Simulation summary

crystal	symmetry	system	theory	result
rhombohedral CoNiCu₂(112̄0)	#160	5.0 Å thin film	DFT (PBEsol)	average distance from each atom to its closest neighbor 2.375 Å; film thickness measured between the outermost atomic centers 3.644 Å; shortest nearest-neighbor distance 2.322 Å
tetragonal cerium dicarbide(110)	-	15.7 Å thin film	r2SCAN meta-GGA	average distance from each atom to its closest neighbor 1.703 Å; film thickness measured between the outermost atomic centers 13.41 Å; shortest nearest-neighbor distance 1.291 Å
cubic Rb₃Bi(110)	#225	6.3 Å thin film	HSE06 hybrid DFT	average distance from each atom to its closest neighbor 3.786 Å; film thickness measured between the outermost atomic centers 3.816 Å; shortest nearest-neighbor distance 3.782 Å
K2Ni3Se4	Fddd	(010) surface, 7.8 Å film	r2SCAN meta-GGA	average distance from each atom to its closest neighbor 2.501 Å; film thickness measured between the outermost atomic centers 6.525 Å; shortest nearest-neighbor distance 2.151 Å
triclinic lithium cadmium borate(001)	#2	5.5 Å thin film	HSE06 hybrid DFT	average distance from each atom to its closest neighbor 1.578 Å; film thickness measured between the outermost atomic centers 3.348 Å; shortest nearest-neighbor distance 1.362 Å
hexagonal Ti₄Al₃(0001)	#176	11.2 Å thin film	r2SCAN meta-GGA	average distance from each atom to its closest neighbor 2.726 Å; film thickness measured between the outermost atomic centers 9.091 Å; shortest nearest-neighbor distance 2.674 Å
monoclinic Sc₅ZrSb₆(010)	#12	12.3 Å thin film	r2SCAN meta-GGA	average distance from each atom to its closest neighbor 2.886 Å; film thickness measured between the outermost atomic centers 10.72 Å; shortest nearest-neighbor distance 2.800 Å
tetragonal ZrVAg(101)	#129	11.8 Å thin film	r2SCAN meta-GGA	average distance from each atom to its closest neighbor 2.693 Å; film thickness measured between the outermost atomic centers 10.74 Å; shortest nearest-neighbor distance 2.381 Å
LiI	Fm-3m	(110) surface, 6.3 Å film	HSE06 hybrid DFT	average distance from each atom to its closest neighbor 2.895 Å; film thickness measured between the outermost atomic centers 4.250 Å; shortest nearest-neighbor distance 2.793 Å
orthorhombic HfNiGe(100)	#62	6.4 Å thin film	r2SCAN meta-GGA	average distance from each atom to its closest neighbor 2.437 Å; film thickness measured between the outermost atomic centers 6.112 Å; shortest nearest-neighbor distance 2.311 Å
orthorhombic LuNiAl₂(110)	#63	11.1 Å thin film	r2SCAN meta-GGA	average distance from each atom to its closest neighbor 2.478 Å; film thickness measured between the outermost atomic centers 9.902 Å; shortest nearest-neighbor distance 2.333 Å
orthorhombic BaIn₂Ga(010)	#38	12.6 Å thin film	r2SCAN meta-GGA	average distance from each atom to its closest neighbor 3.063 Å; film thickness measured between the outermost atomic centers 10.85 Å; shortest nearest-neighbor distance 2.618 Å
Fe6Pt5Ni	Immm	(001) surface, 5.6 Å film	r2SCAN meta-GGA	average distance from each atom to its closest neighbor 2.591 Å; film thickness measured between the outermost atomic centers 3.814 Å; shortest nearest-neighbor distance 2.564 Å
monoclinic NdP₅(001)	#11	5.2 Å thin film	DFT (PBEsol)	average distance from each atom to its closest neighbor 2.307 Å; film thickness measured between the outermost atomic centers 4.817 Å; shortest nearest-neighbor distance 2.210 Å
cubic RaPo(110)	#225	12.9 Å thin film	HSE06 hybrid DFT	average distance from each atom to its closest neighbor 3.603 Å; film thickness measured between the outermost atomic centers 10.43 Å; shortest nearest-neighbor distance 3.544 Å
orthorhombic ordered In₀.₅Ga₀.₅As₀.₅Sb₀.₅(110)	#17	4.3 Å thin film	r2SCAN meta-GGA	average distance from each atom to its closest neighbor 2.519 Å; film thickness measured between the outermost atomic centers 3.052 Å; shortest nearest-neighbor distance 2.399 Å
Mg4ZnIn5	P4/mmm	(110) surface, 6.7 Å film	r2SCAN meta-GGA	average distance from each atom to its closest neighbor 3.075 Å; film thickness measured between the outermost atomic centers 4.875 Å; shortest nearest-neighbor distance 2.878 Å
orthorhombic CdHg₂Se₂Te(110)	#36	6.6 Å thin film	r2SCAN meta-GGA	average distance from each atom to its closest neighbor 2.642 Å; film thickness measured between the outermost atomic centers 5.072 Å; shortest nearest-neighbor distance 2.599 Å
orthorhombic Mg₂ZrIr₃(010)	#65	20.1 Å thin film	r2SCAN meta-GGA	average distance from each atom to its closest neighbor 2.684 Å; film thickness measured between the outermost atomic centers 18.37 Å; shortest nearest-neighbor distance 2.610 Å
CsCl-type thorium monoantimonide(110)	-	8.1 Å thin film	r2SCAN meta-GGA	average distance from each atom to its closest neighbor 3.276 Å; film thickness measured between the outermost atomic centers 5.663 Å; shortest nearest-neighbor distance 3.197 Å
K2Mg2Si2O7	P-31m	(10-10) surface, 13.2 Å film	HSE06 hybrid DFT	average distance from each atom to its closest neighbor 1.854 Å; film thickness measured between the outermost atomic centers 12.69 Å; shortest nearest-neighbor distance 1.622 Å
Sr2ZnPAs	Cmc21	(110) surface, 12.2 Å film	HSE06 hybrid DFT	average distance from each atom to its closest neighbor 2.637 Å; film thickness measured between the outermost atomic centers 12.12 Å; shortest nearest-neighbor distance 2.356 Å
rhombohedral SrCaNI(112̄0)	#166	5.8 Å thin film	HSE06 hybrid DFT	average distance from each atom to its closest neighbor 2.600 Å; film thickness measured between the outermost atomic centers 5.199 Å; shortest nearest-neighbor distance 2.200 Å
CaAlAsO	P63mc	(11-20) surface, 5.8 Å film	HSE06 hybrid DFT	average distance from each atom to its closest neighbor 2.014 Å; film thickness measured between the outermost atomic centers 4.410 Å; shortest nearest-neighbor distance 1.694 Å
Mg8In3	C2/m	(100) surface, 9.6 Å film	r2SCAN meta-GGA	average distance from each atom to its closest neighbor 3.049 Å; film thickness measured between the outermost atomic centers 8.570 Å; shortest nearest-neighbor distance 2.999 Å
orthorhombic TiCo(001)	#63	6.0 Å thin film	r2SCAN meta-GGA	average distance from each atom to its closest neighbor 2.414 Å; film thickness measured between the outermost atomic centers 4.184 Å; shortest nearest-neighbor distance 2.381 Å
orthorhombic ScSCl	#59	two-dimensional (2D) nanosheet, 3 monolayers	HSE06+D3	average distance from each atom to its closest neighbor 2.521 Å; z_max − z_min of the atomic positions 20.86 Å; mean layer spacing 7.674 Å
monoclinic NbW₂MoS₈	#6	two-dimensional (2D) nanosheet, 1L nanosheet	r2SCAN+D3(BJ)	average distance from each atom to its closest neighbor 2.409 Å; z_max − z_min of the atomic positions 3.124 Å; unit-cell edge length a 3.222 Å; cell parameter along the b axis 11.19 Å
tetragonal Ca₃Cu₂O₄Br₂	#139	two-dimensional (2D) nanosheet, 1L nanosheet	r2SCAN+D3(BJ)	average distance from each atom to its closest neighbor 2.263 Å; z_max − z_min of the atomic positions 9.080 Å; unit-cell edge length a 3.826 Å
Mg2CdHgTe4	P3m1	(11-20) surface, 4.6 Å film	HSE06 hybrid DFT	average distance from each atom to its closest neighbor 2.737 Å; film thickness measured between the outermost atomic centers 2.829 Å; shortest nearest-neighbor distance 2.722 Å
monoclinic ordered Cs₀.₅Rb₀.₅BiS₂(100)	#5	15.7 Å thin film	r2SCAN meta-GGA	average distance from each atom to its closest neighbor 2.753 Å; film thickness measured between the outermost atomic centers 14.07 Å; shortest nearest-neighbor distance 2.537 Å
orthorhombic Ti₆WIr₅(010)	#65	12.9 Å thin film	r2SCAN meta-GGA	average distance from each atom to its closest neighbor 2.628 Å; film thickness measured between the outermost atomic centers 11.07 Å; shortest nearest-neighbor distance 2.527 Å